Simulation summary

We ran r²SCAN on a (10-10)-oriented rhombohedral AlZnAg₂Y₄ surface (R-3m) (5.8 Å slab) and found that its work function is 3.40 eV. We ran LDA on the (100) surface of NbGeAs (P4/nmm) (10.7 Å film) and found that its work function is 4.70 eV. We ran r²SCAN+rVV10 on a (100)-oriented tetragonal Cu₄Ni₄Rh surface (I4/mmm) (7.6 Å slab) and found that its work function is 4.41 eV. When a (100)-oriented tetragonal GaIn₂Mg₅ surface (I4/mmm) (8.9 Å slab) is calculated with HSE06, the work function is 3.89 eV. We ran SCAN+rVV10 on a (100)-oriented arsenopyrite-type rhodium diphosphide surface (5.3 Å slab) and found that its work function is 5.17 eV. When a (0001) surface slab of Mo₂VTi₂ (film thickness ~14 Å, plane indexed on the ordered lattice, Sc replacing the outermost Ti atoms) is calculated with PBEsol, the work function is 2.92 eV. When a (001)-oriented NaCl-type thulium monoantimonide surface (12.2 Å slab) is calculated with PBEsol, the work function is 4.49 eV. We ran HSE06 on a (010)-oriented monoclinic BiFeSc₄ surface (C2/c) (12.4 Å slab) and found that its work function is 2.88 eV. When a (010)-oriented orthorhombic Ga₂Zn₂Au₇ surface (Imm2) (18.5 Å slab) is calculated with PBEsol, the work function is 4.74 eV. When a (111)-oriented cubic Sn₂Sc₆N surface (Fm-3m) (15.4 Å slab) is calculated with HSE06, the work function is 3.84 eV. We ran HSE06 on a (11-20)-oriented trigonal ZnCo₂ScGe₂ surface (P-3m1) (5.9 Å slab) and found that its work function is 4.40 eV. We ran PBEsol on a (100)-oriented monoclinic Ni₄Fe surface (C2/m) (3.6 Å slab) and found that its work function is 5.01 eV. When Ni4Fe (Fm-3m) is measured, the work function is 5 eV. When a (110) surface slab of InCuRhZr (~9 Å thick) is calculated with vdW-DF3-opt2, the work function is 4.21 eV. We ran r²SCAN+SOC on the (110) surface of Ba5Ga (P4/mmm) (8.8 Å film) and found that its work function is 2.39 eV. When a (001)-oriented tetragonal BiLa₂Te surface (I4₁/amd) (9.7 Å slab) is calculated with HISS (remark: doubtful), the work function is 3.02 eV. When the (11-20) surface of TiCu2Al4 (R3m) (7.0 Å film) is calculated with rev-vdW-DF2, the work function is 3.98 eV. When the (110) surface of Sc4TiIr5 (P4/mmm) (8.7 Å film) is calculated with HSEsol, the work function is 4.33 eV. We ran PBEsol on the (11-20) surface of RuNiCu2 (R3m) (7.7 Å film) and found that its work function is 4.55 eV. We ran r²SCAN on a (010)-oriented monoclinic SnZnBa₂ surface (P2₁/m) (7.2 Å slab) and found that its work function is 2.73 eV. We ran r²SCAN on a (100)-oriented orthorhombic Ru₅V₃ surface (Pbam) (7.8 Å slab) and found that its work function is 4.20 eV. We ran vdW-DF-cx on a (100)-oriented tetragonal Zn₈Ir surface (I4/mmm) (16.3 Å slab) and found that its work function is 3.29 eV. When a (010)-oriented orthorhombic MoW₄Nb surface (Amm2) (9.5 Å slab) is calculated with PBEsol, the work function is 4.32 eV. We ran HSE06+D3(BJ) on a 2D slab of trigonal tin sesquiselenide (P-3m1) (1 layer thick) and found that its work function is 5.05 eV. We ran LDA on a (110)-oriented cubic MnCrVTi surface (F-43m) (8.2 Å slab) and found that its work function is 4.82 eV. We ran r²SCAN on the (110) surface of Mg2YAg (F-43m) (5.0 Å film) and found that its work function is 3.54 eV. When a (101)-oriented tetragonal Mg₄CaBa₅ surface (P4/mmm) (8.4 Å slab) is calculated with r²SCAN, the work function is 2.54 eV. We ran LDA on a (110)-oriented cubic CrMo surface (Pm-3m) (12.7 Å slab) and found that its work function is 4.96 eV. We ran mBEEF on a 2D slab of MoZrTi₂Te₈ and found that its work function is 5.21 eV. When the (0001) surface of Sr3MnN3 (P63/m) (13.0 Å film) is calculated with r²SCAN (remark: doubtful), the work function is 2.56 eV. We ran r²SCAN+SOC on a (010)-oriented orthorhombic Sc₂SiSe surface (Cmcm) (10.4 Å slab) and found that its work function is 3.51 eV. When a (110)-oriented tetragonal Zn₅Ir₄ surface (I4/mmm) (11.2 Å slab) is calculated with HSEsol, the work function is 5.12 eV. When the (11-20) surface of RuB (P-6m2) (9.9 Å film) is calculated with r²SCAN, the work function is 4.32 eV.